Computed values

Q: What does optB88-vdW//rev-vdW-DF2 give for the reaction Al(N(CH3)2)(CH3)2* → Al(CH3)2* + N(CH3)2* on Al-terminated D023-ZrAl3(110) (remark: the same calculation in rev-vdW-DF2 missed its lab check)?
A: The activation barrier relative to the adsorbed reactant is 0.99 eV and the Ea,app (from the gas-phase reactant) is -0.98 eV.

Q: What does r2SCAN give for S on the O site next to Sc on the Hf site in monoclinic hafnium oxide (defect charge +1, O site with CN = 3, host d(O–Hf) = 2.04–2.14 Å) (remark: such values missed their lab check)?
A: The initial-state ΔEB(O 1s) w.r.t. perfect crystal (one atom at r = 3.3 Å from defect center, 2nd highest value of 3 site types at this r) is 0.27 eV, the initial-state O 1s BE shift vs. pristine bulk (one atom at 3.3 Å from the defect center, highest-valued of 3 distinct environments there) is 0.40 eV, the O 1s binding energy shift from the defect-free crystal in the initial-state approximation, for one atom 3.4 Å from the defect centre (lower value of 2 site types at this distance) is 0.12 eV, the initial-state ΔEB(O 1s) w.r.t. perfect crystal (one atom at r = 3.4 Å from defect center, higher-valued of 2 site types at this r) is 0.23 eV, the initial-state O 1s core-level binding energy shift relative to the pristine crystal for an atom 3.8 Å from the defect center is 0.19 eV and the initial-state O 1s core-level binding energy shift relative to the pristine crystal for an atom 4.5 Å from the defect center is 0.41 eV.